Computed values

At the HSE12 level, GaRh₂Mn in Fm3̄m, no. 225 shows a frequency of the lowest Γ-point optical mode (negative values denote imaginary frequencies) of 195.1 cm⁻¹.
At the rev-vdW-DF2 level, Tl₂O₂ClI in Pmm2, no. 25 shows a calculated bandgap of 0.00 eV.
At the PET-OMat-S (machine-learned potential) level, CuTa₂ in I4/mmm, no. 139 (remark: without LO-TO splitting) shows a highest optical phonon frequency at Γ of 189 cm⁻¹.
At the r²SCAN level, W₃Ge₅As in C2, no. 5 shows a ⟨d⟩ from the W site to its 10 NNs of 2.739 Å.
At the PET-OMat-S (machine-learned potential) level, Cs2LiInCl6 in P-3m1 shows an elastic tensor component C44 of 1.25 GPa and a ν (Hill average) of 0.327.
According to PET-OMAD-S (machine-learned potential), Al2SnTe in I-42d has an incompressibility of 44 GPa.
At the r²SCAN+rVV10 level, Ga₃Ru in P4₂/mnm, no. 136 shows a ΔE_f of -0.39 eV/atom.
According to GGA-PBEsol, Eu₃LaPo₄ in Pm3̄m, no. 221 has a spin polarization ratio near the Fermi energy of 81.00 %, a shear modulus (VRH average) of 22.86 GPa, a modulus of elasticity (Hill average) of 57.76 GPa, a largest normal-mode wavenumber at the simulation cell's Brillouin-zone center of 126.1 cm⁻¹, a largest single-site spin moment (m_max) of 6.885 μ_B and a EuPo–LaPo mixing energy (Fm3̄m endmembers as reference) of 1.692 meV/atom.
According to GGA-PBEsol, Rb2TaSCl5 in I4mm has an atomic volume of 27.8 Å³ per atom.
According to r²SCAN+rVV10, Sc3Sb2 in R-3m has a ΔE_f of -0.79 eV/atom.
According to PET-OMAD-S (machine-learned potential), NbTiCN in P4/mmm, no. 123 (remark: without LO-TO splitting) has a highest optical phonon frequency at Γ of 608 cm⁻¹.
At the GGA-PBEsol level, Al₇Ir in Cmmm, no. 65 shows an atomic volume of 15.1 Å³ per atom.